Q: What does r2SCAN+U give for O3-CrNaO₂ [R3̄m]?
A: The net magnetization is 0.00 μB/atom.

Task: estimate the r2SCAN result for Hf3Fe8Ga [R3m].
Answer: net magnetization 1.28 μB/atom

Task: estimate the PBE0 result for Ti₂CaF₁₀ [P2₁/m].
Answer: net magnetization 0.00 μB/atom

Task: estimate the r2SCAN+rVV10 result for HfSe₃ [P2₁/m].
Answer: net magnetization 0.00 μB/atom

Task: estimate the r2SCAN result for Ga₉Co₂Sc₃ [Immm].
Answer: net magnetization 0.00 μB/atom

Task: estimate the r2SCAN result for Rh₅Sc₂Te [Pbam].
Answer: net magnetization 0.00 μB/atom

Q: What does B3LYP give for Cu8Sn3MoS12 [P1]?
A: The net magnetization is 0.00 μB/atom.

Q: What does r2SCAN+U give for CrMgO₄ [Cmcm]?
A: The net magnetization is 0.00 μB/atom.